Fe replacing Ga next to S replacing N in GaN (trigonal C_3v center, charge q = +1) was studied in r2SCAN, where its ⟨d(S–Ga)⟩ over 3 Ga neighbors of the defect S equals 2.252 Å and its total spin moment m_spin equals 5 μ_B.